* orthorhombic Ti$_2$Ge$_3$Si (Pmma), As in dilute solid solution: r2SCAN meta-GGA dilute heat of solution of As 0.04 eV, solution enthalpy ΔH$_{sol}$ of As at the solid solubility limit 0.84 eV, volume change per As solute atom 4.5 Å3